DFT results

cubic Ca8CoPt [Fm-3m, #225]; WC; DOS within ~0.4 eV of EF 0.802 states/eV per atom
hexagonal MgRh6Si4 [P-6m2, #187]; HSE06; DOS within ~0.4 eV of EF 0.245 states/eV per atom